First-principles data

The neutral B$_\text{i}$ defect in Zr$_2$PbO$_2$ (zirconium lead oxide) (I4/mmm) (25-atom cell, from the pure elements) was studied in HSE (remark: doubtful: it includes the strain energy of another functional's geometry), where its E$_{form}$ equals 0.6 eV.